r2SCAN meta-GGA run on orthorhombic C1 N3 Zr4 in Cmmm finished: E_form = -1.80 eV/atom
r2SCAN meta-GGA run on orthorhombic Al1 As1 In1 P1 in Pmm2 finished: E_form = -0.52 eV/atom